{"formula": "gas-phase dissociative ionization e⁻ + Co(CO)(NO)(CNMe) → Co(CO)(CNMe)⁺ + NO + 2 e⁻", "case": "CNMe: methyl isocyanide", "xc": "B2GP-PLYP-D3(BJ)//ωB97X-D3(BJ)", "remark": "not checked against measurements", "0 K thermochemical threshold energy [eV]": 7.23}
{"formula": "gas-phase dissociative electron attachment e⁻ + CF3CHFCHF2 → CHF2CHF⁻ (as loosely held pieces) + CF3", "case": "parent molecule: 1,1,1,2,3,3-hexafluoropropane", "xc": "ωB97M-V//ωB97X-D3(BJ)", "remark": "not checked against measurements", "0 K thermochemical threshold energy [eV]": 2.21}
{"formula": "amorphous mixed oxide of indium, gallium and zinc in the atomic proportions 1:3:2", "case": "Zn atom (bonded to 4 O; 3.83 Å from the defect) at an O vacancy holding one H (charge +1; as H on metal; the missing O was bonded to 1 In, 1 Ga and 2 Zn; nearest metals Ga at 1.7 Å, Zn at 2.1 Å, Zn at 2.3 Å, In at 2.8 Å and Ga at 3.5 Å)", "xc": "r²SCAN", "remark": "not checked against measurements; a learned potential made the glass; without the cell's charged background, about 0.2 eV higher per unit of positive charge; with the core hole its sign may differ", "initial-state Zn 1s core-level binding energy shift relative to the Zn average in the defect-free film [eV]": 0.01, "initial-state ΔBE(Zn 1s) vs. the same atom without the defect [eV]": 0.24}
{"formula": "a-InGaZnO4 (low density, 4.75 g/cc)", "case": "O atom (bonded to 1 In, 1 Ga and 1 Zn; 2.75 Å from the defect) at an O vacancy holding one H (charge -1; as H on metal; the missing O was bonded to 2 In and 1 Zn; nearest metals In at 2.1 Å, In at 2.1 Å, Zn at 2.2 Å, Zn at 2.7 Å and Zn at 3.6 Å)", "xc": "LAK on r²SCAN geometries", "remark": "such values missed their lab check; a learned potential made the glass; metals trap two of the electrons, and in HSE06 such forms are almost never as stable as charge +1", "oxygen-17 quadrupolar coupling C_Q [MHz]": -4.95}